DFT results

initially bare Cu(111), after adding 9.1 Cl per nm², one impact of a neutral 35 eV Ar atom, incident along the normal, aimed at a point 0.1 Å from the middle of the widest gap between the top atoms, on a line that passes 0.09 Å from Cu 0.5 Å below the top and 1.39 Å from Cu 2.5 Å below the top, slab at 0 K | r2SCAN molecular dynamics (remark: not checked against measurements; one trajectory, not a mean) | outgoing kinetic energy of the scattered argon projectile 4.13 eV | retained energy fraction of reflected Ar 11.8 % | Ar reflection angle (from the surface normal) 2 ° | angle through which the reflected Ar projectile is deflected from its original direction 178 °
Mo(110) covered by a half-monolayer O adlayer in threefold hollows, (2×1) periodicity, one impact of a neutral 15 eV Ar atom, incident along the normal, aimed at a point 0.1 Å from the highest Mo atom, on a line that passes 1.77 Å from O 1.1 Å above the top and 1.78 Å from O 1.1 Å above the top, slab at 0 K | r2SCAN molecular dynamics (remark: not checked against measurements; one trajectory, not a mean) | outgoing kinetic energy of the scattered argon projectile 5.52 eV | retained energy fraction of reflected Ar 36.8 % | Ar reflection angle (from the surface normal) 41 ° | angle through which the reflected Ar projectile is deflected from its original direction 139 °